Calculated properties

At the DFT (r2SCAN) level, Zr2N [P42/mnm] shows a D(E) averaged from about 0.2 eV below to about 0.2 eV above E_F of 0.451 states/eV per atom.
According to DFT-PBEsol, SrCaMn2Bi4 [P4mm] (remark: not the ground state) has a theoretical bandgap of 0.0 eV.
According to revPBE, ordered Sn0.5Si0.5O2 [Cmmm] (in the SnGeO4 lattice) has a theoretical bandgap of 0.8 eV.
At the DFT (r2SCAN) level, Sb2Ni2Al2O9 [Pbam] shows a maximum local spin moment of 1.410 Bohr magnetons.
At the optB86b-vdW level, YSc2AlN4 [R3m] shows a theoretical lowest direct bandgap of 1.327 eV.
According to MACE-MPA-0 (machine-learned potential), CrNbTe4 [Cmmm] (remark: without LO-TO splitting) has a maximum zone-center phonon frequency (no LO-TO splitting) of 183 cm^-1.
At the DFT-PBE level, BaSnO2F2 [R3m] shows a crystallographic density D_x of 5.944 g cm⁻³, a ⟨d_NN⟩ of 2.225 Å, a lattice parameter a of 3.951 Å, a cell length c of 20.21 Å and an average Sn-site bond length (first coordination sphere) of 1.997 Å.
According to PW91, AgGeN [P63mc] (remark: doubtful) has a D(E) averaged from about 0.2 eV below to about 0.2 eV above E_F of 0.046 states/eV per atom.
According to DFT-PBEsol, gold has a D(E) averaged from about 0.2 eV below to about 0.2 eV above E_F of 0.284 states/eV per atom, a ⟨v_F⟩ of 13.37 10⁵ m/s, a polycrystalline shear modulus in the Voigt-Reuss-Hill approximation of 23.63 GPa, a Young's modulus E in the Hill approximation of 67.82 GPa, an elastic modulus C11 of 192.3 GPa and an elastic modulus C12 of 166.0 GPa. Measurements on Au (Fm-3m) find a shear modulus of 27 GPa (approximate value), a Young's modulus of 82.7 GPa (wrought), a C11 of 192.3 GPa (single crystal, 300 K, adiabatic) and a C12 of 161 GPa (single crystal, 298 K).
At the DFT-PBEsol level, Ge2Sc2Te5 [P-3m1] shows a theoretical bandgap of 0.6 eV.
At the LAK level, ordered InP0.5Sb0.5 [R-3m] (+3% equibiaxial strain in (0001), other strain components zero) shows a theoretical bandgap of 0.0 eV.
According to DFT-PBE, SrHfRu2Si2 [P4mm] has a cell volume per atom of 21 Å^3/atom.